PET-OMat-S (machine-learned potential) run on LaPdCuSn₂ (Cmme, orthorhombic), cobalt incorporated on the palladium sublattice, 1 in 6 finished: energy of substitution = 1.04 eV
vdW-DF2 run on MgHgZnSe3 (P3m1), In substituting for Hg, 1 in 4 (remark: doubtful: it includes the strain energy of another functional's geometry) finished: energy of substitution = -0.52 eV
rVV10 run on γ-InSe (R3m), Ni substituting for In (site 2 of 2), 1 in 14 finished: energy of substitution = 1.71 eV
r2SCAN+rVV10 run on Ti₃IrO (Cmcm, orthorhombic), manganese incorporated on the iridium sublattice, 1 in 6 (remark: doubtful: it includes the strain energy of another functional's geometry) finished: energy of substitution = 1.65 eV